| Compound | System | Functional | Remark | Bond length C-H [Å] | Shortest bond length C-C [Å] | Longest bond length C-C [Å] | Shortest bond length C-Mo (to the surface) [Å] | Longest bond length C-Mo (to the surface) [Å] | Height above the adsorbate-free surface's top heavy atom [Å] |
|---|---|---|---|---|---|---|---|---|---|
| clean Mo(110) | C atom (in C10H9Ni; bonded to H and 2 C, and to 3 Mo of the surface) of reacted NiCp2 (split into C10H9Ni (on Mo) and H (on Mo)), coverage 0.89 per nm² | r2SCAN+rVV10 | other products may be lower | 1.12 | 1.46 | 1.51 | 2.38 | 2.59 | 1.8 |